rev-vdW-DF2 gives NH/Mo(111) a shortest adsorbate-to-substrate N–Mo bond distance of 2.08 Å and a nitrogen–hydrogen bond length in the adsorbate of 1.03 Å.